{"formula": "CHNH* → HCN* + H* on Co/Si-terminated CoSi₂(110)", "xc": "rev-vdW-DF2", "remark": "this method missed its lab check", "activation barrier relative to the adsorbed reactant [eV]": 1.32}
{"formula": "niobium substituting for titanium at the 180-degree domain wall on (100) in tetragonal PbTiO₃", "case": "coherently strained on SrTiO₃, defect in the +1 charge state at (0.5, 0.5, 0.5) of the non-polar reference cell, areal defect density on the wall 1/65 Å⁻²", "xc": "PBEsol on r2SCAN+rVV10 geometries", "remark": "not checked against measurements; uncorrected for its images' field, which can attract the wall", "domain-wall binding energy of the defect (positive = bound) [eV]": 0.027, "absolute difference in defect energy between the two domains [eV]": 0.000}
{"formula": "low-density a-InGaZnO₄ (ρ = 5.53 g/cm³)", "case": "In atom (bonded to 6 O; 3.42 Å from the defect) at interstitial H (charge -1; as a hydroxyl; nearest metals In at 2.6 Å, Ga at 2.6 Å, Ga at 3.1 Å, In at 3.3 Å and Ga at 3.4 Å)", "xc": "LAK on r2SCAN geometries", "remark": "such values missed their lab check, which had only other elements; a learned potential made the glass; metals trap two of the electrons, and in HSE06 such forms are almost never as stable as charge +1", "¹¹⁵In quadrupolar coupling constant C_Q [MHz]": 190}
{"formula": "Ru(EtCp)2 adsorbed on Ru(0001)", "xc": "optB88-vdW//rev-vdW-DF2", "remark": "the same calculation in rev-vdW-DF2 missed its lab check on binding energies", "free energy of adsorption with harmonic vibrational contributions at 200 °C and 10 Pa [eV]": -0.15, "free energy of adsorption with harmonic vibrational contributions at 300 °C and 10 Pa [eV]": 0.13, "free energy of adsorption with harmonic vibrational contributions at 400 °C and 10 Pa [eV]": 0.41}
{"formula": "wurtzite AlN", "sg": "P63mc", "case": "Li on Al's site, in its lowest form at each charge", "xc": "hybrid DFT (HSE06)", "remark": "not checked against measurements", "thermodynamic transition level ε(-1/-2) relative to the valence band maximum at a hydrostatic volumetric strain of -1.5% [eV]": 1.808, "thermodynamic transition level ε(-1/-2) relative to the valence band maximum at a hydrostatic volumetric strain of +1.5% [eV]": 1.796, "ε(-1/-2) − E_VBM at -2% biaxial (001) strain [eV]": 1.924, "ε(-1/-2) − E_VBM at +2% biaxial (001) strain [eV]": 1.642, "CTL (-1/-2) from the valence band edge at -1% strain, [100] uniaxial loading, most favourable orientation [eV]": 1.830, "CTL (-1/-2) from the valence band edge at +1% strain, [100] uniaxial loading, most favourable orientation [eV]": 1.773}
{"formula": "monoclinic hafnium dioxide", "case": "pair made of fluorine replacing oxygen and a nitrogen interstitial defect, charge 0, at a 3-fold site of O, C1 symmetry, local vibrational mode: the only one, mainly a stretch of O-N", "xc": "HSE06 at r2SCAN's lattice", "remark": "its lab check passed, but had no case like this", "mode frequency (harmonic) [cm-1]": 940}
{"formula": "copper", "sg": "Fm3̄m", "case": "cleavage along a (111) plane doped with Ti at Cu sites, Ti coverage 4.52 atoms nm⁻² or 1 per 4 primitive 1×1 cells, no net cell charge, cleavage through a 2.06 Å interlayer gap", "xc": "PBEsol on rescaled r2SCAN geometries", "remark": "not checked against measurements; may be of another magnetic state", "ideal work of separation to form two relaxed surfaces [J/m^2]": 3.23}
{"formula": "pair of neutral F and Sc atoms in vacuum", "case": "lowest-energy state found, with respect to the isolated atoms", "xc": "scalar-relativistic r2SCAN", "remark": "not checked against measurements", "interatomic potential energy U(r) at r = 0.4 Å [eV]": 863.9, "interatomic potential energy U(r) at r = 0.45 Å [eV]": 640.9, "interatomic potential energy U(r) at r = 0.5 Å [eV]": 471.7, "interatomic potential energy U(r) at r = 0.6 Å [eV]": 253.2, "interatomic potential energy U(r) at r = 0.7 Å [eV]": 139.5, "interatomic potential energy U(r) at r = 0.8 Å [eV]": 79.92}
{"formula": "4H-carborundum", "case": "pair made of a nitrogen interstitial defect and an oxygen interstitial defect, 4H polytype, charge +2, spin 1/2, about Cs symmetry, nucleus: C with 1 N at 1.43 Å, 1 O at 1.43 Å and 2 Si at 1.90 Å, 1.43 Å from the atom with the most spin", "xc": "PBEsol on HSE06 geometries", "¹³C isotropic hyperfine parameter a_iso [MHz]": -6.43, "¹³C anisotropic hyperfine parameter b (A∥ = a + 2b) [MHz]": 11.6, "net spin within the atom's Voronoi cell [electrons]": 0.097}
{"formula": "dissociation of [VOF₂(HF)(H₂O)₂]⁺ into [VOF₃(H₂O)₂] and H⁺ in aqueous solution", "xc": "ωB97M-V/SMD//B3LYP-D4 with no outer waters and a literature proton hydration energy", "remark": "this method missed its lab check; the method's mean absolute error on like measurements is 4.1 log units", "acid ionization constant (pK_a) at 25 °C": -20.0, "standard Gibbs free energy of reaction at 25 °C [kJ/mol]": -114.1}
{"formula": "ordered Hf₀.₅Zr₀.₅O₂", "sg": "Pc", "case": "pair made of aluminum replacing hafnium and fluorine replacing oxygen, polar orthorhombic phase, Hf and Zr in alternate (001) planes, charge 0, on the O site with 2 Hf at 2.04 to 2.13 Å and 1 Zr at 2.17 Å, atom: F with 1 Al at 1.99 Å, 1 Hf at 2.39 Å, 1 Zr at 2.44 Å and 1 O at 2.54 Å, part of the defect", "xc": "r2SCAN ΔSCF", "remark": "such values missed their lab check, which had only other elements", "F 1s core-level shift with respect to F_O in the +1 charge state [eV]": -0.81, "F 1s initial-state CLS vs. F_O (q = +1) [eV]": -0.82, "final-state contribution to the F 1s core-level shift relative to F on the O site in charge state +1 [eV]": 0.01}
{"formula": "amorphous Al2O3 with 7.2 OH per nm²", "case": "reaction O-H* + MoO2Cl2 → O-MoO2Cl* + HCl at a full inhibitor layer of HCOOH (bound by HCOOH + OH* → CHO2* + H2O; 4.5 per nm²), less one molecule per cell,, 1.11 nm² cell, gas at 10 Pa", "xc": "transition-state theory on ωB97M-V//r2SCAN+rVV10", "remark": "not checked against measurements; an unconfirmed saddle; one patch of a glass that a learned potential made; the slab has a lower form; with estimated vibrations", "Arrhenius parameter Ea for the rate constant from the adsorbed state at 400 °C [eV]": 1.21, "log10 of the first-order rate constant for reaction of the adsorbed species, in s⁻¹, at 400 °C": 4.2, "log10 of the rate constant of the reverse reaction in s⁻¹ at 400 °C": 9.2, "log10 of the reactive sticking probability at 400 °C": -7.7}
{"formula": "NH₃* → NH₂* + H* on Mo(110) already carrying 2.7 × 10¹⁴ N(CH₃)₂/cm²", "case": "periodic surface cell of 1.12 square nanometres", "xc": "harmonic transition-state theory on rev-vdW-DF2", "remark": "this method missed its lab check on clean surfaces' barriers; any barrier to entering the layer is left out", "log10 of the reactive sticking probability at 300 °C, assuming no blocking by the layer": -0.2}
{"formula": "(2×1)-reconstructed Si₀.₅Ge₀.₅(100) with each dimer atom capped by one Cl", "case": "reaction Cl* + B2H6 → H* + B2H5Cl, 1.22 nm² periodic slab model", "xc": "optB88-vdW//r2SCAN+rVV10", "remark": "not checked against measurements; one random arrangement of the alloy", "adsorbed-product state energy with respect to the isolated reactants [eV]": 0.15, "ΔE, separated reactants → separated products [eV]": 0.30, "desorption energy E_des of the gas-phase product [eV]": 0.15}
{"formula": "polar orthorhombic (Pca21) Hf0.5Zr0.5O2 with Ce on 6.25% of the cation sites", "case": "(111) film at +1% biaxial strain, one quasi-random Hf15Zr15Ce2O64 cell, lowest unconstrained path found for polarization reversal in 32 formula units", "xc": "r2SCAN+rVV10", "remark": "not checked against measurements; its saddle is one of uniform reversal", "barrier height for polarization switching [meV per formula unit]": 44.7}
{"formula": "N at the position of one O atom in amorphous HfO₂ between W(110) electrodes", "case": "1.1 Å from the outermost atomic plane of the electrode at interface 1, coordinated by 1 Hf and 3 W, 8.8×10¹³ cm⁻²", "xc": "LAK", "remark": "one site in one model; not checked against measurements", "defect formation energy at the electrode Fermi level, referenced to N₂ and O₂ molecules [eV]": 1.88}
{"formula": "180° DW on (010) in o-ZrO₂ (Pca21)", "case": "tetragonal displacement pattern conserved, zero shift between polar layers, (εa, εb) = (+1.5%, 0%) perpendicular to P", "xc": "HSE06 on r2SCAN+rVV10 geometries", "remark": "not checked against measurements", "theoretical energy band gap (of a single domain, on the supercell's k-mesh) [eV]": 5.50, "theoretical energy band gap (with the walls, on the supercell's k-mesh) [eV]": 5.45, "valence-band offset relative to a single domain [eV]": 0.09, "ΔE_CBM (vs. single domain) [eV]": 0.04}
{"formula": "amorphous indium gallium zinc oxide with an atomic ratio of In:Ga:Zn = 2:2:1", "case": "Ga atom (bonded to 4 O; 3.68 Å from the defect) at interstitial H (charge +1; as a hydroxyl; nearest metals Zn at 2.3 Å, In at 2.5 Å, Zn at 2.6 Å, In at 2.6 Å and In at 2.8 Å)", "xc": "DFT (r2SCAN)", "remark": "not checked against measurements; a learned potential made the glass; without the cell's charged background, about 0.2 eV higher per unit of positive charge; with the core hole its sign may differ", "initial-state ΔBE(Ga 1s) vs. the Ga mean in the defect-free film [eV]": -0.30, "Ga 1s binding energy shift without final-state effects, relative to the same atom in the absence of the defect [eV]": -0.01}
{"formula": "gas-phase dissociation Al(nPr)Cl → Al(nPr) + Cl", "xc": "PBE0-D3(BJ)//ωB97X-D3(BJ)", "remark": "not checked against measurements", "BDE at 0 K [eV]": 3.82}
{"formula": "gaseous TaOF2⁻", "case": "anion of: difluorooxotantalum", "xc": "ωB97M-V//ωB97X-D3(BJ)", "spin degeneracy of the electronic ground state": 1}
{"formula": "gas-phase ligand-exchange reaction TaCl₅ + BH₃ → TaHCl₄ + BH₂Cl", "xc": "collision-limit rate theory on ωB97M-V//ωB97X-D3(BJ)", "remark": "not checked against measurements; no saddle was found, and the real rate may be far lower", "log₁₀ of an upper limit to the reaction efficiency per collision at 100 °C in the high-pressure limit": -1.2, "log₁₀ of an upper limit to the reaction efficiency per collision at 200 °C in the high-pressure limit": -0.7, "log₁₀ of an upper limit to the reaction efficiency per collision at 300 °C in the high-pressure limit": -0.5, "log₁₀ of an upper limit to the reaction efficiency per collision at 400 °C in the high-pressure limit": -0.3}
{"formula": "antipolar Pbca-HfO₂ with 6.25% of the host cations replaced by titanium", "case": "epitaxially strained to the (001) plane of the polar phase at +3% biaxial strain, in its own lowest-energy orientation, single Hf₃₀Ti₂O₆₄ SQS", "xc": "HSE06 on r2SCAN+rVV10 geometries", "remark": "not checked against measurements", "E − E(monoclinic film) [meV per formula unit]": 122.0}
{"formula": "amorphous indium gallium zinc oxide with an atomic ratio of In:Ga:Zn = 1:3:6", "case": "Zn atom (bonded to 4 O at 1.86 to 2.04 Å), pristine structure from quench run 3", "xc": "r2SCAN with semicore states", "remark": "such values missed their lab check; a learned potential made the glass; the sign means little, as η is near 1", "⁶⁷Zn quadrupole coupling C_Q (eQV_zz/h) [MHz]": 19.5}
{"formula": "gas-phase reaction WCl5(SMe) → WCl5 + SMe", "xc": "a collision-limit estimate on r2SCAN-D4//PBE0-D3(BJ)", "remark": "not checked against measurements; spin-orbit coupling is treated only roughly", "upper limit of log10 k∞ (k∞ in s⁻¹) at 200 °C": 0.8, "upper limit of log10 k∞ (k∞ in s⁻¹) at 300 °C": 3.8, "upper limit of log10 k∞ (k∞ in s⁻¹) at 400 °C": 5.9}
{"formula": "elemental silicon", "case": "pair made of substitutional carbon and substitutional nitrogen, lowest-energy configuration for each charge state", "xc": "DD-r2SCAN", "lowest principal value of the defect elastic dipole, q = -1, Fermi energy at the valence-band maximum (expansion positive) [eV]": -33.1, "intermediate principal value of the elastic dipole tensor (positive = expansive) for charge state -1, Fermi level at the VBM [eV]": -33.1, "P_max(q = -1, EF = E_VBM), largest eigenvalue of the elastic dipole tensor (positive = expansion) [eV]": -3.7}
{"formula": "dissociative ionization of gaseous CuF(NH₂) to CuF⁺ + NH₂ + 2e⁻ by electron impact", "xc": "r2SCAN-D4//ωB97X-D3(BJ)", "remark": "not checked against measurements", "thermochemical threshold at 0 K [eV]": 13.37}
{"formula": "gaseous GaH2(NHMe)", "case": "name: dihydrido(methylamido)gallium", "xc": "r2SCAN-D4//ωB97X-D3(BJ)", "remark": "this method's mean absolute error is over its lab check's limit", "first vertical ionization energy [eV]": 8.74}
{"formula": "6-atom Al cluster on the bare (001) surface of tetragonal, β-Mo₂N-type W₂N", "case": "unreacted with the surface", "xc": "DFT (PBEsol)", "remark": "the same calculation in r2SCAN+rVV10 missed its lab check; the surface is metastable, as it has a lower form", "energy of the heaped or upright form less the flat-lying form [eV]": 0.83}
{"formula": "reaction Sc(acac)2* + H* → Sc(acac)* + Hacac* on Sc/Si-terminated ScSi(010) (axes c < a < b)", "case": "Hacac: acetylacetone (enol), acac: acetylacetonate", "xc": "RPBE//rev-vdW-DF2", "remark": "the program warned about an electronic state; the saddle is only one stage's, and another may be higher; DFT didn't follow the whole path", "ΔE‡ from the separately adsorbed reactants [eV]": 3.47}
{"formula": "threefold-coordinated N with a dangling bond (bonded to three Ga) near SiO₂/GaN interfaces on polar GaN faces", "case": "0.9 Å into the GaN from interface 2, the N face, (000-1), of GaN against SiO2, total charge 0, reaction: N• + H2 → N-H + H", "xc": "LC-ωPBE + transition-state theory with a kT/h prefactor", "remark": "one path at one site in one model; a higher saddle may be missing; not checked against measurements", "log10 of the forward rate constant (s⁻¹) from the ZPE-corrected barrier at 125 °C": -2.0, "log10 of the forward rate constant (s⁻¹) from the ZPE-corrected barrier at 400 °C": 4.3, "zero-point-corrected log10 of the reverse reaction rate in s⁻¹ at 125 °C": -8.9, "zero-point-corrected log10 of the reverse reaction rate in s⁻¹ at 400 °C": 0.3}
{"formula": "dissociative ionization of gas-phase InF₃(CO) by electron impact to give InF₂(CO)⁺ + F + 2e⁻", "xc": "B2GP-PLYP-D3(BJ)//ωB97X-D3(BJ)", "remark": "not checked against measurements", "thermochemical threshold at 0 K [eV]": 12.82}
{"formula": "the gas-phase ion-pair formation e⁻ + Ru(O)H2 → RuH2⁺ (rearranged) + O⁻ + e⁻", "xc": "B2GP-PLYP-D3(BJ)//ωB97X-D3(BJ)", "remark": "not checked against measurements", "thermochemical threshold at 0 K [eV]": 11.28}